DFT results

[r²SCAN] LaBaAlTiO6 (F-43m): density = 6.283 g/cm³, mean distance to the nearest neighbour = 2.095 Å, lattice constant a = 7.789 Å, mean distance from the Ba site to its 12 nearest neighbours = 2.754 Å
[GGA-PBE] rock-salt CaS (Fm-3m), +2% uniaxial strain along [001]: density = 2.530 g/cm³, mean distance to the nearest neighbour = 2.849 Å, shortest distance from S to its first shell of neighbours = 2.849 Å, longest distance from S to its first shell of neighbours = 2.915 Å, mean transverse strain = -0.313 %; vs measured: unstrained CaS (rock salt, Fm-3m): density = 2.602 g/cm³ (298 K, X-ray density)
[r²SCAN] GeTi3O8 (Pmmm): density = 4.671 g/cm³, mean distance to the nearest neighbour = 1.931 Å, lattice constant a = 2.932 Å, lattice constant b = 6.450 Å, lattice constant c = 6.470 Å, mean distance from the Ge site to its 6 nearest neighbours = 1.920 Å
[GGA-PBE] RuCoAl2 (P4mm): density = 6.990 g/cm³, mean distance to the nearest neighbour = 2.535 Å, lattice constant a = 2.944 Å, lattice constant c = 17.60 Å, mean distance from the Co site to its 14 nearest neighbours = 2.692 Å
[GGA-PBE] ordered Mg0.25Cd0.75O (P3m1): density = 5.613 g/cm³, mean distance to the nearest neighbour = 2.130 Å, lattice constant a = 3.549 Å, lattice constant c = 11.54 Å, mean distance from the Cd site to its 4 nearest neighbours = 2.205 Å
[GGA-PBEsol] CdCoS2 (R3m): density = 5.018 g/cm³, mean distance to the nearest neighbour = 2.271 Å, lattice constant a = 3.750 Å, lattice constant c = 19.19 Å, mean distance from the S site to its 4 nearest neighbours = 2.347 Å
[DFT-LDA] Si3V2CN4 (R-3m): density = 4.899 g/cm³, mean distance to the nearest neighbour = 1.903 Å, lattice constant a = 2.849 Å, lattice constant c = 36.76 Å, mean distance from the Si site to its 6 nearest neighbours = 1.992 Å
[GGA-PBEsol] W2Ga2BC (Amm2): density = 11.65 g/cm³, mean distance to the nearest neighbour = 2.268 Å, lattice constant a = 2.909 Å, lattice constant b = 2.967 Å, lattice constant c = 17.50 Å, mean distance from the Ga site to its first shell of neighbours = 2.810 Å
[PBE+D3(BJ)] ordered W0.25Mo0.75S2 (Cmcm): density = 5.823 g/cm³, mean distance to the nearest neighbour = 2.399 Å, lattice constant a = 6.300 Å, lattice constant b = 10.91 Å, lattice constant c = 12.08 Å
[rev-vdW-DF2] Sn2ZnSe3 (I4/mmm): density = 5.927 g/cm³, mean distance to the nearest neighbour = 2.655 Å, lattice constant a = 4.195 Å, lattice constant c = 17.19 Å, mean distance from the Sn site to its 6 nearest neighbours = 2.993 Å
[r²SCAN] AuPb2 (I4/mcm): density = 12.89 g/cm³, mean distance to the nearest neighbour = 3.046 Å, lattice constant a = 7.404 Å, lattice constant c = 5.746 Å, mean distance from the Au site to its 10 nearest neighbours = 3.081 Å; vs measured: a = 7.31, c = 5.64 Å (CuAl2 type (C16))
[PBE+D3(BJ)] VPtSe4 (P2/m): density = 7.760 g/cm³, mean distance to the nearest neighbour = 2.506 Å, lattice constant a = 5.351 Å, lattice constant b = 3.571 Å, lattice constant c = 6.292 Å, β of the conventional cell = 90.25 °
[GGA-PBE] Ba2SrZr3O9 (Amm2): density = 5.779 g/cm³, mean distance to the nearest neighbour = 2.247 Å, lattice constant a = 4.209 Å, lattice constant b = 17.85 Å, lattice constant c = 5.966 Å, mean distance from the Zr site to its 6 nearest neighbours = 2.107 Å
[GGA-PBE] MgSnO2 (P3m1): density = 4.534 g/cm³, mean distance to the nearest neighbour = 2.076 Å, lattice constant a = 3.369 Å, lattice constant c = 6.522 Å, mean distance from the Sn site to its 4 nearest neighbours = 2.416 Å
[GGA-PBE] CaFeOS (Cmcm): density = 3.698 g/cm³, mean distance to the nearest neighbour = 2.204 Å, lattice constant a = 3.703 Å, lattice constant c = 5.782 Å, mean distance from the Fe site to its 2 nearest neighbours = 1.941 Å
[GGA-PBEsol] LiAuRe2O8 (I-4): density = 7.409 g/cm³, mean distance to the nearest neighbour = 1.843 Å, lattice constant a = 5.404 Å, lattice constant c = 10.81 Å, mean distance from the Li site to its 4 nearest neighbours = 2.312 Å
[GGA-PBEsol] LuN (Fm-3m): density = 12.10 g/cm³, mean distance to the nearest neighbour = 2.349 Å, lattice constant a = 4.698 Å, mean distance from the N site to its 6 nearest neighbours = 2.349 Å; vs measured: density = 11.59 g/cm³ (NaCl type), a = 4.766 Å (rock-salt)
[GGA-PBE] TiVCN (R3m): density = 5.518 g/cm³, mean distance to the nearest neighbour = 2.094 Å, lattice constant a = 2.978 Å, lattice constant c = 14.67 Å, mean distance from the V site to its 6 nearest neighbours = 2.096 Å
[GGA-PBEsol] AlB3N2As2 (R3m): density = 4.445 g/cm³, mean distance to the nearest neighbour = 1.748 Å, lattice constant a = 3.149 Å, lattice constant c = 30.97 Å, mean distance from the Al site to its 3 nearest neighbours = 1.920 Å
[GGA-PBEsol] CaLi2 (Imma): density = 1.097 g/cm³, mean distance to the nearest neighbour = 3.051 Å, lattice constant a = 4.886 Å, lattice constant b = 7.798 Å, lattice constant c = 8.575 Å, mean distance from the Li site to its 4 nearest neighbours = 2.894 Å
[GGA-PBEsol] BaTiPCl (R3m): density = 4.562 g/cm³, mean distance to the nearest neighbour = 2.677 Å, lattice constant a = 3.848 Å, lattice constant c = 21.43 Å, mean distance from the Ti site to its 6 nearest neighbours = 2.623 Å
[GGA-PBEsol] Ba6In2NF (Fm-3m), ε_[001] = -3.6%, uniaxial: density = 5.482 g/cm³, mean distance to the nearest neighbour = 2.893 Å, shortest distance from Ba to its first shell of neighbours = 2.606 Å, longest distance from Ba to its first shell of neighbours = 2.892 Å, mean transverse strain = 1.297 %
[GGA-PBEsol] ScVGa2 (Pmmm): density = 6.287 g/cm³, mean distance to the nearest neighbour = 2.667 Å, lattice constant a = 2.795 Å, lattice constant b = 3.855 Å, lattice constant c = 5.768 Å, mean distance from the V site to its 12 nearest neighbours = 2.752 Å
[GGA-PBE] RuV3O6 (R3m): density = 2.839 g/cm³, mean distance to the nearest neighbour = 1.758 Å, lattice constant a = 6.076 Å, lattice constant c = 19.20 Å
[PBE+D3(BJ)] titanous chloride (P-31m): density = 2.860 g/cm³, mean distance to the nearest neighbour = 2.410 Å, lattice constant a = 5.941 Å, lattice constant c = 5.859 Å, mean distance from the Ti site to its 6 nearest neighbours = 2.410 Å; vs measured: TiCl3 (α, R-3): density = 2.66 g/cm³ (293 K, pycnometry)
[PBE+D3(BJ)] MgB2H8 (P-3m1): density = 0.888 g/cm³, mean distance to the nearest neighbour = 1.274 Å, lattice constant a = 4.536 Å, mean distance from the H site to its first shell of neighbours = 1.218 Å; vs measured: MgB2H8 (γ, Ia-3d): density = 0.5431 g/cm³
[r²SCAN+D3(BJ)] InSbS3 (C2/m): density = 4.779 g/cm³, mean distance to the nearest neighbour = 2.622 Å, lattice constant a = 18.30 Å, lattice constant b = 3.833 Å, lattice constant c = 6.641 Å, β of the conventional cell = 96.89 °
[rev-vdW-DF2] chromium diselenide (Pa-3): density = 6.306 g/cm³, mean distance to the nearest neighbour = 2.496 Å, lattice constant a = 6.047 Å, shortest distance from Cr to another atom = 2.496 Å
[r²SCAN] rutile-type tantalum(IV) oxide (remark: doubtful): density = 10.07 g/cm³, mean distance from the Ta site to its 6 nearest neighbours = 2.052 Å; vs measured: density = 10 g/cm³ (tetragonal, 298 K)
[GGA-PBE] NbZr3Si2Ge2 (Pm): density = 6.646 g/cm³, mean distance to the nearest neighbour = 2.631 Å, lattice constant a = 5.311 Å, lattice constant b = 3.840 Å, lattice constant c = 6.959 Å, β of the conventional cell = 90.72 °
[GGA-PBEsol] BiAlO3 (P63/mmc): density = 7.377 g/cm³, mean distance to the nearest neighbour = 1.965 Å, lattice constant a = 3.501 Å, lattice constant c = 12.05 Å, mean distance from the Bi site to its 6 nearest neighbours = 2.347 Å; vs measured: BiAlO3 (perovskite, R3c): density = 8.201 g/cm³ (from unit-cell volume)
[GGA-PBE] InB3P2Sb2 (Pm): density = 5.182 g/cm³, mean distance to the nearest neighbour = 2.076 Å, lattice constant a = 5.439 Å, lattice constant b = 3.351 Å, lattice constant c = 8.403 Å, β of the conventional cell = 108.7 °